compound; system; theory; remark; ligand uptake energy (negative = exothermic) [eV]
fluorinated monoclinic HfO2(-111), with 18.3 F per nm²; "reaction Hf* + F* + HCOOH(g) → Hf(HCOO)* + HF(g) at a top Hf atom (originally bonded to 6 F; already out on the surface, 6.3 Å from its lattice site), in a rebuilt form of the surface, 1.31 nm² cell"; ωB97M-V//r²SCAN+rVV10; "not checked against measurements; includes a rearrangement of the surface; the surface has many rebuilt forms, and lower ones may exist; the surface is metastable, as it has a lower form"; -0.45